Crystal, Space group, System, Method, Remark, Energy of substitution [eV]
ordered Ga0.75Al0.25N, "P3m1, #156", "S_{N} (site 3 of 4), 1 in 16", SevenNet-l3i5 (machine-learned potential), -, 2.04
HfTaNb2N4, "P3m1, #156", "O_{N} (next to 3 Hf and 3 Nb), 1 in 16", MACE-MPA-0 (machine-learned potential), -, -1.04
B2NP, "Cm, #8", "S_{N} (site 2 of 3), 1 in 6", PW91, doubtful: it includes the strain energy of another functional's geometry, 2.21
HfPtSi, "Pnma, #62", "In_{Si}, 1 in 8", RPBE, doubtful: it includes the strain energy of another functional's geometry, 2.43
MgAg3, "I4/mmm, #139", "Cd_{Mg}, 1 in 8", PET-OMat-S (machine-learned potential), -, 0.46
Pt, Fm-3m, "Cu substituting for Pt, 1 in 27", PBE, -, -0.46
Sn3Ge4SeTe6, "Cm, #8", "Al_{Ge} (site 1 of 4), 1 in 12", AM05, doubtful: it includes the strain energy of another functional's geometry, 0.05
SrCuSb, P63/mmc, "Se substituting for Sb, 1 in 8", SevenNet-l3i5 (machine-learned potential), -, -0.77
ordered PtS0.5SeTe0.5, -, "Ga_{Pt} (next to 3 Se and 3 Te) in a sheet, 1 in 8", PET-OMAD-S (machine-learned potential), doubtful: it includes the strain energy of another functional's geometry, 0.15
LiSbSe2, -, "Cl_{Se} (6-fold site) in a sheet, 1 in 16", PBE+D3(BJ), doubtful: it includes the strain energy of another functional's geometry, -0.77
anatase HfO2, -, "Nb_{Hf}, under -0.5% of biaxial strain in the (001) plane, 1 in 10", PBEsol, doubtful, 3.77
antiperovskite Sr3SnO, Pm-3m, "Bi substituting for Sn, 1 in 7", PET-OMat-S (machine-learned potential), -, -0.18
Ga4AsN3, "P-43m, #215", "Pb_{Ga}, 1 in 16", PBE+D3, doubtful: it includes the strain energy of another functional's geometry, 2.11
CrNiAs, "P-62m, #189", "P_{As} (next to 3 Cr and 6 Ni), 1 in 9", MACE-MPA-0 (machine-learned potential), -, -0.86
ordered W0.5Mo0.5S2, "P-6m2, #187", "Sb_{Mo}, under +2% of biaxial strain in the (0001) plane, 1 in 4", LDA, doubtful: it includes the strain energy of another functional's geometry, 5.17
CdTe, -, "P_{Te}, 1 in 16", PBE, -, 1.46
Zn4SnSiO8, I-4, "Ga substituting for Zn, 1 in 8", PBEsol, -, 0.07
Ge2SiN4, "Pm, #6", "In_{Ge} (site 3 of 4), 1 in 12", r2SCAN, doubtful: it includes the strain energy of another functional's geometry, 2.91
Ni2B, "I4/mcm, #140", "P_{B}, 1 in 8", optB86b-vdW, doubtful: it includes the strain energy of another functional's geometry, -0.05
ordered Sn0.5Ge0.3Si0.2, "Cm, #8", "Al_{Sn} (next to 4 Sn), 1 in 15", PBEsol, -, 0.07
In3PSb2, "P3m1, #156", "Mg_{In} (next to 1 P and 3 Sb), 1 in 12", PBE+D3(BJ), doubtful: the cell isn't fully relaxed, -0.02
BaGa4Se7, "Pc, #7", "I_{Se} (site 7 of 7), 1 in 14", PBE+D4, doubtful: it includes the strain energy of another functional's geometry, 1.19
Ti2NbN3, I4/mmm, "W substituting for Nb, 1 in 5", PBE+rVV10L, doubtful: it includes the strain energy of another functional's geometry, 2.19
ZrSeTe, "P-6m2, #187", "As_{Se}, 1 in 8", LDA, -, 1.31